First-principles data

| formula | symmetry | system | method | remark | binding energy of a single interstitial H atom [eV] | partial atomic volume of a single added H atom [Å3] | Δμ_tot of the cell upon incorporation of a single H atom [μ_B] |
|---|---|---|---|---|---|---|---|
| trigonal La3DyNi4 | P3m1 | hydrogen interstitial defect (H_i) | r2SCAN meta-GGA | 4f moments left out | 1.02 | 0.0 | -0.26 |
| tetragonal WSi2 | - | hydrogen interstitial defect (H_i) | r2SCAN meta-GGA | - | -1.63 | 3.6 | 0.00 |
| Zr5In7Ga5Sn3 | Cccm | interstitial H | r2SCAN meta-GGA | - | -0.86 | 3.8 | 0.00 |
| chalcopyrite LiInTe2 | I-42d | interstitial H | r2SCAN meta-GGA | - | -1.54 | 19.6 | 1 |
| PdSn2 | Cmce | interstitial H | r2SCAN meta-GGA | - | -0.83 | 10.0 | 0.00 |
| cubic Li16Ca6Pd7 | Fm-3m | hydrogen interstitial defect (H_i) | r2SCAN meta-GGA | - | 0.55 | -6.6 | 0.00 |
| Pd4In3GaSb4 | P-43m | interstitial H | r2SCAN meta-GGA | - | -0.78 | 6.6 | 0.00 |
| monoclinic MgMo3B8 | C2/m | hydrogen interstitial defect (H_i) | r2SCAN meta-GGA | - | -1.83 | 4.3 | 0.11 |